Calculated properties

## Sc6Rh5Sn [#71]
r2SCAN results
λ at the reflectance dip: 490 nm
minimum reflectance of the dip: 30 %

## Ca4Ga2Ge5 [#10]
r2SCAN results
λ at the reflectance dip: 720 nm
minimum reflectance of the dip: 42 %

## Y5Ag2Si2 [#64]
r2SCAN results
λ at the reflectance dip: 740 nm
minimum reflectance of the dip: 46 %

## Y2RhZn [P4/mmm]
r2SCAN results
λ at the reflectance dip: 540 nm
minimum reflectance of the dip: 41 %

## Ca2CuAg [Amm2]
r2SCAN results
λ at the reflectance dip: 720 nm
minimum reflectance of the dip: 64 %

## Sr2Ni2Ag [#71]
r2SCAN results
λ at the reflectance dip: 560 nm
minimum reflectance of the dip: 49 %

## Ca2Ir2Ga [#15]
r2SCAN results
λ at the reflectance dip: 430 nm
minimum reflectance of the dip: 43 %

## ScCuAu4Zn2 [#166]
r2SCAN results
λ at the reflectance dip: 480 nm
minimum reflectance of the dip: 52 %